| crystal | space group | theory | result |
|---|---|---|---|
| UPd2In | Fm-3m | r2SCAN meta-GGA | site magnetic moment (max.) 2.33 μ_B; saturation magnetic polarisation J$_s$ 0.00 T; magnitude of the spin polarisation P at the Fermi energy 0.0 %; energy by which FM order is favored over the best competing order -61 meV per magnetic atom |
| RbMoF$_4$ (rubidium molybdenum fluoride) | P4/mbm, no. 127 | r2SCAN meta-GGA | site magnetic moment (max.) 1.66 μ_B; saturation magnetic polarisation J$_s$ 0.00 T; energy by which FM order is favored over the best competing order -31 meV per magnetic atom |